DFT results

* sphalerite-type cadmium telluride(110), t$_{film}$ = 4.7 Å: revPBE (remark: doubtful: it includes the strain energy of another functional's geometry) surface energy 0.10 J m⁻²